{"formula": "I4/mmm Ba2PbO4(001) on P42/mnm GeO2(100)", "xc": "r²SCAN+rVV10", "work of separation [J/m^2]": 0.55, "shortest interatomic distance across the interface [Å]": 2.75, "interface dipole barrier [eV]": -1.60}
{"formula": "HfSi2/c-BN(001) contact", "xc": "r²SCAN with HSE06 band edges", "remark": "this method failed its lab check", "φ_Bn [eV]": 4.20, "φ_Bp [eV]": 1.58}
{"formula": "Al(001)/WO3(010) (monoclinic tungsten trioxide type)", "xc": "r²SCAN+rVV10", "remark": "this method failed its lab check", "work of separation [J/m^2]": 1.56, "work of adhesion (lesser of the work of separation and twice the metal surface energy) [J/m^2]": 1.56, "contact angle [°]": 72}
{"formula": "KBr(100) [Fm-3m] covered by Pt(111) [Fm-3m]", "xc": "r²SCAN+rVV10", "remark": "this method failed a lab check: work of separation", "work of separation [J/m^2]": 0.59}